First-principles data

Q: What does WC give for Zr2InN [P63/mmc] (+1.5% uniaxial strain along [0001])?
A: The DOS near EF (about ±0.2 eV) is 0.402 states/eV per atom.

Task: estimate the vdW-DF-cx result for Ag2CuCoBa4N2 [I4/mmm, tetragonal].
Answer: DOS near EF (about ±0.2 eV) 0.481 states/eV per atom

Q: What does PBEsol give for CoAlSb (cobalt aluminum antimonide) [F-43m, cubic]?
A: The DOS near EF (about ±0.2 eV) is 0.468 states/eV per atom, the Fermi velocity averaged over the Fermi surface is 6.231 10⁵ m/s, the VRH shear modulus G is 60.83 GPa, the Young's modulus (Voigt–Reuss–Hill average) is 158.3 GPa, the c11 is 212.8 GPa and the c12 is 92.75 GPa.

Task: estimate the LAK result for Nb2Ni [I4/mcm] (+1.6% biaxial strain in the (100) plane).
Answer: DOS near EF (about ±0.2 eV) 1.037 states/eV per atom

Q: What does TPSS give for AlPtCu4 [F-43m] (on the lattice of MgPtCu4)?
A: The DOS near EF (about ±0.2 eV) is 0.376 states/eV per atom.

Task: estimate the r2SCAN result for TaHfInC [P-6m2] (on the lattice of TaNbInC).
Answer: DOS near EF (about ±0.2 eV) 0.289 states/eV per atom

Q: What does optB88-vdW give for MoCu2 [I4/mmm]?
A: The DOS near EF (about ±0.2 eV) is 0.642 states/eV per atom and the Fermi velocity averaged over the Fermi surface is 5.247 10⁵ m/s.

Task: estimate the r2SCAN result for Pd4AuCu intermetallic [P4/mmm, tetragonal].
Answer: DOS near EF (about ±0.2 eV) 1.223 states/eV per atom, free-carrier plasma energy averaged over all directions 5.853 eV, in-plane Drude plasma frequency 6.070 eV, bare c-axis plasma frequency ωp,c 5.391 eV, ρ0λ averaged over transport directions 7.796 10⁻¹⁶ Ω m² and in-plane ρλ product 7.139 10⁻¹⁶ Ω m²